{"formula": "HfTi3Si2C6", "sg": "P3m1", "case": "neutral Si-on-Ti antisite (site 3 of 3), 48-atom cell", "xc": "HSE06", "calculated maximum gap around the Fermi energy [eV]": 1.620, "calculated electronic gap between occupied and empty levels [eV]": 1.620}